a-InGaZnO4 (cooling rate 270 K/ps), 12 O atoms (those within 4 Å of the defect) at an O vacancy holding one H (charge +1; as H on metal; the missing O was bonded to 2 In and 2 Zn; nearest metals Zn at 1.7 Å, Zn at 2.0 Å, In at 2.1 Å, In at 3.0 Å and In at 3.5 Å) / DFT (r2SCAN) (remark: not checked against measurements; a learned potential made the glass; without the cell's charged background, about 0.2 eV higher per unit of positive charge) / mean initial-state O 1s core-level shift (CLS) in binding energy vs. the same atoms without the defect 0.09 eV
alpha-cristobalite SiO2 (101) surface carrying 4.9 × 10¹⁴ single silanols/cm², band of the antisymmetric deformation of CH3 bonded to C (4 modes per cell) at the reacting site after the step O-H* + Hf(MeCp)2Me(OMe) → O-Hf(MeCp)2(OMe)* + CH4, lateral cell size 1.6 nm² / r2SCAN+rVV10 (remark: not checked against measurements; the product may have lower forms) / IR band intensity per simulation cell (electric field along the surface normal) 3.5 km/mol
CH3CH2I* on Ru(0001) at an EtCp precoverage of 1.9 nm⁻², simulation cell of 1.59 nm² in the surface plane / rev-vdW-DF2 (remark: this method missed its lab check on clean surfaces) / adsorbate binding energy (negative = attractive) -1.24 eV
Si-I, nearest-neighbor Cu_i–Zn_Si pair, charge +1, spin 1, about C3v symmetry, nucleus: Cu with 1 Zn at 2.34 Å and 6 Si at 2.55 to 2.58 Å, part of the defect, 2.58 Å from the atom with the most spin / DD-PBE0 on HSE06 geometries (remark: not checked against measurements; the ground state is unsure; probably depends on the cell's size) / e²Qq/h for ⁶³Cu -0.20 MHz